* Ta8AlGaGe2 (P422): PBEsol polycrystalline longitudinal elastic wave velocity v_l 5.100 km s⁻¹, shear sound speed (polycrystalline) 2.917 km s⁻¹, θ_D from the mean sound velocity 378.7 K
* CoGaGe (F-43m): LDA average volume per atom 14.1 Å³ per atom